Crystal, Case, Method, Remark, Result
clean (0001) surface of ruthenium, "reaction HBpin → B(pin)* + H* (HBpin = pinacolborane), 1.01 nm² supercell", optB88-vdW//r2SCAN+rVV10, not checked against measurements, reaction energy (from the separated reactants to the adsorbed products) -1.62 eV
the reaction cyclo[CH2CH2CH2CH2CH]* → cyclo[CH2CH2CH2CHCH]* + H* on Si-terminated Mo3Si(110), -, optB88-vdW//rev-vdW-DF2, not checked against measurements, reaction energy (each species adsorbed separately) 0.77 eV
the reaction NbCl5* + SiH3* → NbCl4* + SiH3Cl* on Si-terminated NbSi2(10-12), -, r2SCAN+rVV10//rev-vdW-DF2, this method puts whole depositions too far uphill, reaction energy (each species adsorbed separately) -0.04 eV
PH₂_ads → PH_ads + H_ads on silicon-terminated CoSi₂(111), -, r2SCAN+rVV10//rev-vdW-DF2, not checked against measurements, reaction energy (each species adsorbed separately) -0.19 eV
clean (110) surface of tungsten, "reaction [S]* + Si2Cl6 → Cl* + [S]Si(SiCl3)Cl2* at a full inhibitor layer of butanethiol (bound by BuSH → C4H9* + S* + ½ H2; 2.7 per nm²), 1.48 nm² supercell", optB88-vdW//r2SCAN+rVV10, not checked against measurements; the separated products may be too high, reaction energy (from the separated reactants to the separated products) 3.40 eV
bond scission of adsorbed AlH₃ that gives AlH₂* and H* on molybdenum (110), -, r2SCAN+rVV10//rev-vdW-DF2, this method puts whole depositions too far uphill, reaction energy (each species adsorbed separately) -0.28 eV
H-covered In0.5Ga0.5P(001)-2×2, "reaction H(g) + H* → H2(g) (abstraction by a radical) at a surface P atom, one H on each dimer, 1.28 nm² cell", HSE06-D3(BJ)//r2SCAN+rVV10, not checked against measurements; one random arrangement of the alloy, reaction energy (from the separated reactants to the separated products) -1.15 eV
*AlH(CH₃)₂ → *Al(CH₃)₂ + *H on the Al/Ni-terminated NiAl(110) facet, -, optB88-vdW//rev-vdW-DF2, this method puts whole depositions too far uphill, reaction energy (each species adsorbed separately) -0.07 eV
a-HfO₂ with a surface OH coverage of 6.7 per nm², "reaction Hf(NMe2)4 → HfC8H24N4(H)* (in which the surface's O-H bond parts, with what it took from the surface in brackets; Hf(NMe2)4 = tetrakis(dimethylamido)hafnium) at a full inhibitor layer of aniline (bound by aniline + OH* → C6H6N* + H2O; 4.2 per nm²), 1.19 nm² supercell", ωB97M-V//r2SCAN+rVV10, "not checked against measurements; a product has no bond to the surface, and might desorb; one patch of a glass that a learned potential made", reaction energy (from the separated reactants to the adsorbed products) -0.56 eV
bond scission of adsorbed HCO that gives CH* and O* on copper (111), -, r2SCAN+rVV10//rev-vdW-DF2, not checked against measurements, reaction energy (each species adsorbed separately) 0.36 eV
a-Al₂O₃ with a surface OH coverage of 7.2 per nm², "reaction [C6H5O]* + MoO2Cl2 → Cl* + [C6H5O]MoO2Cl at a full inhibitor layer of phenol (bound by phenol + OH* → C6H5O* + H2O; 3.6 per nm²), 1.11 nm² supercell", r2SCAN+rVV10, not checked against measurements; one patch of a glass that a learned potential made; the slab has a lower form, reaction energy (from the separated reactants to the separated products) 0.62 eV
reaction Rh(EtCp)(cod)* + O* → Rh(cyclo[C(CHCH3)CHCHCHCH])(cod)* + OH* on Rh(111), "cod: 1,5-cyclooctadiene", RPBE//rev-vdW-DF2, this method puts whole depositions too far uphill, reaction energy (each species adsorbed separately) -0.26 eV
elementary step SiCl₃OH* + * → SiCl₃* + OH* on tetragonal MoSi₂(112) with Si termination, -, rev-vdW-DF2, not checked against measurements, reaction energy (each species adsorbed separately) -1.02 eV
amorphous SiBCN network in which 8% of the atoms are hydrogen (simulation cell Si₂₈B₂₄N₅₄C₈H₁₀), "reaction Si-C + NH3 → Si-NH2 + H-C of one molecule with one Si-C bond, averaged over 3 representative bonds", r2SCAN on r2SCAN+rVV10 geometries, the same calculation in r2SCAN+rVV10 missed its lab check on reaction energies; the glass is a bond-switching model; this glass's gap and easiest reactions may be those of defects; many such bonds gave no path; at some sites the attacked bond doesn't fully break, "reaction energy (from the free gas and the empty glass, negative if favourable) 3.39 eV"
reaction Ir(CH2CHCHCH2)(Cp)* → Ir(CH2CHCCH2)(Cp)* + H* on Ir(111), -, r2SCAN+rVV10//rev-vdW-DF2, this method puts whole depositions too far uphill, reaction energy (each species adsorbed separately) -3.46 eV
"methylated amorphous SiO2 (a model of SiOCH), with 2.8 Si-CH3 and 1.4 OH per nm²", "reaction O-H* + SiH2(NEt2)2 → O-SiH(NEt2)2* + H2 (SiH2(NEt2)2 = bis(diethylamino)silane), 1.45 nm² cell", r2SCAN+rVV10, not checked against measurements; one patch of a glass that a learned potential made; the slab may have a lower form, reaction energy (from the separated reactants to the adsorbed products) -1.88 eV; reaction energy (from the separated reactants to the separated products) -1.82 eV; desorption energy of the gaseous product 0.06 eV